First-principles data

Crystal, Space group, Case, Theory, Energy of formation [eV]
InAlNSb, R3m, "neutral indium-on-aluminum antisite (In_Al), 28-atom supercell, referenced to the pure elements", PET-OMAD-S (machine-learned potential), 1.32